DFT results

[r2SCAN+rVV10] (11-20)-oriented α-AlF₃, ligand transfer F* + SiCl2(CH3)2 → Cl* + SiFCl(CH3)2, which hands Cl to a top Al atom (originally bonded to 5 F), 1.39 nm² surface cell: Bader charge of the reacting Al atom at the transition state = 2.63 e, Bader charge of the reacting F atom at the transition state = -0.91 e, Bader charge of the reacting Si atom at the transition state = 2.93 e, Bader charge of the reacting Cl atom at the transition state = -0.74 e
[HSE06] an In vacancy near the interface of Al2O3 on In0.5Ga0.5As(110), 7.0 Å into the In0.5Ga0.5As from interface 2, the lower (110) face of In0.5Ga0.5As against Al2O3, at a site bonded to 4 As (remark: one site in one model; the defect moves or rebonds away from this site): net spin moment (charge state +3) = 0.00 μB, shortest distance across the vacancy, As-As (charge state +3) = 2.48 Å
[r2SCAN+rVV10//rev-vdW-DF2] reaction Si3H8* + F* → SiH3SiH2SiH2* + HF* on Si-terminated MnP-type RhSi(011) (axes b < a < c) precovered with 10.1 F per nm², surface cell area 1.58 nm² (remark: the same calculation in rev-vdW-DF2 missed its lab check on clean surfaces' barriers; the surface itself rearranges; the layer rearranges into a lower form than its reference; the layer has a lower arrangement that the search missed; may include a further rebuilding of the surface; only an estimate, as no saddle converged): activation barrier from the separately adsorbed reactants = 2.63 eV
[optB88-vdW//rev-vdW-DF2] ligand loss from adsorbed Al(CH₃CH(CH₂)CH₃)3F to adsorbed Al(CH₃CH(CH₂)CH₃)2F plus adsorbed CH₃CH(CH₂)CH₃ on D0₂₃ ZrAl₃(110) with Al termination (remark: the same calculation in rev-vdW-DF2 missed its lab check): activation barrier from the adsorbed reactant = 0.66 eV
[HSE06] 4H-silicon carbide, Sc_{Si}, 4H polytype, charge 0, spin 1/2, on the quasi-cubic site of Si, about Cs symmetry, nucleus: Sc with 4 C at 2.10 to 2.16 Å, part of the defect, 2.16 Å from the atom with the most spin: net spin on the atom (in its Voronoi cell) = 0.101 electrons, net s spin on the atom (in its PAW sphere) = 0.002 electrons, net p spin on the atom (in its PAW sphere) = 0.031 electrons, net d spin on the atom (in its PAW sphere) = 0.102 electrons
[TASK] an O vacancy with 2 N in place of 2 O beside it near the interface of amorphous SiO2 on amorphous InGaZnO4, 1.3 Å into the amorphous InGaZnO4 from interface 1 (remark: one site in one model; a metastable level in HSE06; the glass itself may hold the carrier; the defect moves or rebonds away from this site; a nearby site is lower; a lower state of another sort isn't counted; includes a wider rearrangement of the stack; an unsure charge correction; the same calculation in HSE06 missed its lab check): transition level above valence band of amorphous InGaZnO4 (+5/+4) = 1.58 eV
[r2SCAN ΔSCF on HSE06 geometries] amorphous InGaZnO₄ with an amorphous Al₂O₃ overlayer, Zn atom (bonded to 1 H at 1.79 Å and 3 O at 1.90 to 2.04 Å; bonded to the added H; 1.7 Å into the amorphous InGaZnO4 from the interface) at an O vacancy with added 2 H (charge +2; 1.7 Å into the amorphous InGaZnO4 from the interface) in a stack (remark: atoms' shifts narrowly missed their lab check; one small model of the interface): core-level Zn 2p binding-energy shift (relative to the same atom without the defect) = 0.89 eV
[DD-RSH-CAM] ordered Mg₀.₂₅Zn₀.₇₅Se (P-43m, no. 215), Sc_{Mg}, alloy with ordered site occupancies (remark: a further charge may be stable; this method missed its lab check): highest stable charge = 1 e, lowest stable charge = 0.00 e
[PBEsol on HSE06 geometries] alpha-aluminum oxide (R-3c, no. 167), Ta_{Al}, charge -3, spin 1/2, about C1 symmetry, nucleus: Al with 3 O at 1.83 to 1.93 Å, 2.54 Å from the atom with the most spin (remark: this charge is never the stable one): quadrupole coupling eQVzz/h of ²⁷Al = 10.5 MHz, net spin on the atom (in its Voronoi cell) = 0.011 electrons
[r2SCAN] Sn segregated at the Σ7 (321)[-111] symmetric tilt grain boundary in fcc Ir, solute coverage of one atom per 0.83 nm² (remark: only its sign was checked against measurements): Rice-Wang change in the work of separation per solute atom (negative if embrittling) (solute at its most stable site on either fracture surface) = -2.45 eV, change in the work of separation per area (solute at its most stable site on either fracture surface) = -0.47 J/m²
[r2SCAN ΔSCF on r2SCAN+rVV10 geometries] dimerized (100) surface of Si₀.₅Ge₀.₅ with (2×1) periodicity and one hydrogen atom adsorbed on each dimer atom, Al atom (in AlCl2; bonded to 2 Cl, and to Si of the surface) of the adsorbed product of the step Si-H* + AlCl3 → Si-AlCl2* + HCl, adsorbed at an areal density of 0.82/nm² (remark: not checked against measurements; one random arrangement of the alloy; the product may have lower forms): core-level Al 2p3/2 binding-energy shift (relative to Al bonded to 3 Cl in gaseous AlCl3) = -3.35 eV, initial-state part of the Al 2p3/2 shift (relative to Al bonded to 3 Cl in gaseous AlCl3) = -0.96 eV, final-state (screening) part of the Al 2p3/2 shift (relative to Al bonded to 3 Cl in gaseous AlCl3) = -2.39 eV
[HSE06] polar orthorhombic (Pca21) ZrO2 with Ga on 3.12% of the cation sites and V on 3.12% of the cation sites, stress-free, one quasi-random Zr30GaVO64 cell, single domain, axis 1 the long one and 3 along the polarization as counted from fluorite (remark: not checked against measurements): piezoelectric constant d33 = -1.9 pm/V, piezoelectric constant d31 = -8.7 pm/V, piezoelectric constant d32 = -2.1 pm/V, piezoelectric constant d15 = -9.9 pm/V, piezoelectric constant d24 = 9.2 pm/V, piezoelectric constant d33,f of a clamped film (along c) = -4.34 pm/V
[r2SCAN ΔSCF] amorphous In₂O₃, In atom (with a share of the trapped electrons; neighbours O at 2.14, 2.20, 2.20, 2.28 and 2.30 Å; nearest metal In at 3.14 Å; 2.22 Å from the defect) at an O vacancy (charge 0; the missing O was bonded to 4 In; nearest metals In at 2.0 Å, In at 2.2 Å, In at 2.5 Å, In at 2.5 Å and In at 3.4 Å) (remark: not checked against measurements; a learned potential made the glass; it may ionize in a larger cell): core-level In 3d binding-energy shift (relative to its element's mean in the defect-free film) = -0.48 eV
[ωB97M-V/SMD//B3LYP-D4] the aqueous cleavage of the Si-Cl bond of Si(SiH3)3-Cl (a cluster model of silicon after a halogen's etch) by OH⁻, 1 further explicit water, etchant at 1 mol/L, direct path with no adduct (remark: this method missed its lab check; no saddle was found, so a constrained structure stands in for it; with so few waters the separated reactants lie too high, so the etchant seems too reactive): Gibbs energy of the transition state relative to the separated reactants (Si-O forms, Si-Cl breaks and H transfer, 25 °C) = 28.5 kJ/mol
[ωB97M-V/SMD//B3LYP-D4] the aqueous cleavage of the Ge-Ge bond of Ge(OGeH3)2(GeH3)-GeH3 (a cluster model of germanium under its native oxide) by water, 3 further explicit waters, in pure water, associative path (remark: this method missed its lab check): electronic energy of the reactant complex relative to the separated reactants = -45.0 kJ/mol, electronic energy of the first transition state relative to the separated reactants (Ge-O forms and 2 H transfers) = 47.2 kJ/mol, electronic energy of the first intermediate relative to the separated reactants (adduct) = 39.9 kJ/mol, electronic energy of the second transition state relative to the separated reactants (Ge-Ge breaks) = 81.8 kJ/mol, electronic energy of the second intermediate relative to the separated reactants (with the bond broken and a new group on the center) = 71.6 kJ/mol, electronic energy of the third transition state relative to the separated reactants (H transfer) = 75.2 kJ/mol
[DD-PBE0 on HSE06 geometries] diamond cubic Si (Fd-3m), Zn on Si's site next to interstitial Ni, charge -1, spin 1/2, about Cs symmetry, nucleus: Si with 1 Ni at 2.32 Å, 3 Si at 2.33 to 2.36 Å and 1 Zn at 2.52 Å, 2.32 Å from the atom with the most spin, mean of 2 alike: net spin on the atom (in its Voronoi cell) = 0.123 electrons
[DD-r2SCAN] α-gallium(III) nitride, In_{Ga}–V_{Ga} center, total spin moment of 1 μB in the -2 charge state and 0 μB in the -3 charge state: mass-weighted displacement ΔQ between the charge states (-2/-3) = 1.72 amu^½ Å, largest displacement of an atom between the charge states (-2/-3) = 0.09 Å
[optB88-vdW//rev-vdW-DF2] elementary step SiI₂CH₂CHCH₂* → SiICH₂CHCH₂* + I* at the Co/Si-terminated (110) surface of CoSi₂ (remark: the same calculation in rev-vdW-DF2 missed its lab check): activation barrier from the adsorbed reactant = 0.06 eV
[r2SCAN] β-gallium(III) oxide (C2/m, no. 12), F_{O}–Ge_{Ga} center, charge 0, on the O site with 3 Ga at 1.84 to 1.94 Å and the Ga site with 4 O at 1.84 to 1.87 Å, atom: F with 2 Ga at 1.84 to 1.93 Å and 1 O at 2.38 Å, part of the defect: Bader charge of F (ground state) = -0.80 e
[r2SCAN+rVV10 on rescaled r2SCAN geometries] ditantalum nitride (P-31m, no. 162), S bound to the Ta vacancy, S surrounded by 5 Ta and 1 N, with matrix N pushed off the regular sites (remark: not checked against measurements; the lowest interstitial has a host atom off its site, which may take a high barrier to reach; in the undisturbed crystal it would dissolve less, bind to vacancies more strongly and perhaps move faster): binding energy of interstitial S to the vacancy (positive if they attract, without zero-point energy) = 2.99 eV, binding energy of interstitial S to the vacancy (positive if they attract, with zero-point energy from r2SCAN) = 3.01 eV
[r2SCAN+rVV10] free-standing (0001) film of 4 cation layers cut from hexagonal (P-3m1) La₂O₃, NH for O, 3 per face per 53 Å² cell, 2×2 periodicity, orientation indexed to a = 3.9 Å, b = 3.9 Å, c = 6.1 Å (remark: not checked against measurements): effective coordination number in cation layer 1 (counted from the surface, mean of both faces) = 4.8, effective coordination number in cation layer 2 (counted from the surface, mean of both faces) = 5.9
[HSE06+D3(BJ) + transition-state theory with a kT/h prefactor] a regular Al-Sn bond near the interface of amorphous Al2O3 on SnO(001), 0.7 Å into the SnO from interface 1, total charge +1, reaction: Al-H-Sn → Al-Sn + H on a nearby anion (remark: one path at one site in one model; not checked against measurements): log10 of the zero-point-corrected forward rate per second (at 125 °C) = 7.1, log10 of the zero-point-corrected forward rate per second (at 400 °C) = 9.7, log10 of the zero-point-corrected reverse rate per second (at 125 °C) = -6.1, log10 of the zero-point-corrected reverse rate per second (at 400 °C) = 1.9
[r2SCAN] amorphous oxide of In and Zn in the atomic ratio 2:1, Zn atom (bonded to 5 O at 1.92 to 2.34 Å), non-defective cell, melt-quench realization 4 (remark: such values missed their lab check; a learned potential made the glass): quadrupole coupling C_Q of ⁶⁷Zn = -18.6 MHz, field-gradient asymmetry η = 0.22
[HSE06 on r2SCAN geometries] amorphous Ga-Zn oxide (Ga:Zn = 1:1), Zn atom (bonded to 4 O; 3.74 Å from the defect) at an O vacancy (charge 0; the missing O was bonded to 1 Ga and 3 Zn; nearest metals Zn at 1.5 Å, Zn at 1.6 Å, Zn at 1.9 Å, Ga at 1.9 Å and Zn at 3.7 Å) (remark: such values missed their lab check; a learned potential made the glass): quadrupole coupling C_Q of ⁶⁷Zn = 32.0 MHz